Computed values

ωB97M-V without VV10//ωB97X-D3(BJ) run on gaseous CaMe2, name: dimethylcalcium (remark: not checked against measurements) finished: mean static electronic polarizability = 9.86 Å³
RPBE//rev-vdW-DF2 run on SiCl2(a) → SiCl(a) + Cl(a) on the Si-terminated (10-12) face of NbSi2 (remark: not checked against measurements) finished: reaction energy (each species adsorbed separately) = -0.69 eV
a collision-limit estimate on PBE0-D3(BJ) run on gas-phase reaction SiF3(NHMe) → SiF3 + NHMe (remark: not checked against measurements) finished: log10 of an upper bound on the high-pressure rate constant in s⁻¹ (200 °C) = -30.6, log10 of an upper bound on the high-pressure rate constant in s⁻¹ (300 °C) = -22.0, log10 of an upper bound on the high-pressure rate constant in s⁻¹ (400 °C) = -15.9
PBEsol on r²SCAN+rVV10 geometries run on free-standing SnO2(101) thin film (rutile, P42/mnm, 4 cation layers), bare (remark: not checked against measurements) finished: surface energy (mean of both faces) = 1.55 J/m², energy relative to the bulk rutile (P42/mnm) phase = 657.7 meV per cation, magnitude of the difference between its faces' vacuum levels = 0.00 eV
r²SCAN+rVV10 run on initially bare amorphous InGaZnO4, after adsorbing 1.7 HBr per nm², 1.16 nm² cell (remark: a rebuilt layer, which a real surface needn't reach; one patch of a glass that a learned potential made) finished: mean Bader charge before the modification (surface Zn bonded to 1 Br of the added atoms) = 1.28 e, mean Bader charge after the modification (surface Zn bonded to 1 Br of the added atoms) = 1.27 e, mean length of the intact back bonds to O before the modification (surface Zn bonded to 1 Br of the added atoms) = 1.903 Å, mean length of the intact back bonds to O after the modification (surface Zn bonded to 1 Br of the added atoms) = 1.964 Å
ωB97M-V//ωB97X-D3(BJ) run on dissociative (e,2e) ionization of gas-phase RuI2(CO)2 to CO⁺ and neutral RuI2(CO) (remark: not checked against measurements) finished: thermochemical threshold energy at 0 K = 15.79 eV
RPBE//rev-vdW-DF2 run on acac loss from adsorbed AlH2(acac), giving AlH2* + acac*, on Cu(111), acac: acetylacetonate (remark: this method puts whole depositions too far uphill) finished: reaction energy (each species adsorbed separately) = 2.23 eV
PBEsol run on single Co adatom on the Ru(0001) surface whose outermost layer is one-quarter In (remark: not checked against measurements; the added element's arrangement is assumed) finished: hopping diffusion barrier in the easiest direction = 1.135 eV, barrier for exchange with a surface atom = 1.704 eV
CCSD(T)//ωB97X-D3(BJ) run on gas-phase ion-pair formation e⁻ + AlMe2(NMe2) → AlMe(NMe2)⁺ + CH3⁻ + e⁻ (remark: not checked against measurements) finished: thermochemical threshold energy at 0 K = 9.78 eV
LC-ωPBE-D3(BJ)/SMD//B3LYP-D4 run on aqueous SiH2(GeH3)-GeH3 + H2F3⁻ reaction (Si–Ge cleavage, SiGe cluster model), 3 further explicit waters, etchant at 1 mol/L, associative path (remark: this method missed its lab check) finished: Gibbs energy of the reactant complex relative to the separated reactants (25 °C) = 29.0 kJ/mol, Gibbs energy of the first transition state relative to the separated reactants (Si-F forms and 2 H transfers, 25 °C) = 74.3 kJ/mol, Gibbs energy of the first intermediate relative to the separated reactants (adduct, 25 °C) = 68.4 kJ/mol, Gibbs energy of the second intermediate relative to the separated reactants (with the bond broken and a new group on the center, 25 °C) = 105.8 kJ/mol, Gibbs energy of the third transition state relative to the separated reactants (4 H transfers, 25 °C) = 105.8 kJ/mol, Gibbs energy of the product complex relative to the separated reactants (25 °C) = -33.5 kJ/mol
HSE06 (relaxed in HSE06) run on one F atom replacing one O atom in amorphous In-Ga-Zn oxide (In:Ga:Zn atomic ratio 3:1:1), at an O site originally bonded to Zn at 2.00 Å, Zn at 2.06 Å, In at 2.12 Å, In at 2.21 Å, Fermi level at the conduction band minimum, against ½F2 and ½O2 (remark: a learned potential made the glass; not checked against measurements; one site in one model) finished: formation energy (charge +1) = -1.10 eV, formation energy (charge -1) = 0.45 eV
HSE06 on r²SCAN geometries run on a-InGaZnO (In:Ga:Zn = 2:2:1), Zn atom (bonded to 4 O; to 5 O without the defect; 2.41 Å from the defect) at interstitial H (charge -1; as a hydroxyl; nearest metals Zn at 2.3 Å, Zn at 2.4 Å, Ga at 2.7 Å, Zn at 2.7 Å and Ga at 2.7 Å) (remark: such values missed their lab check; a learned potential made the glass; the structure isn't a minimum in HSE06; metals trap two of the electrons, and in HSE06 such forms are almost never as stable as charge +1) finished: quadrupole coupling C_Q of ⁶⁷Zn = -24.5 MHz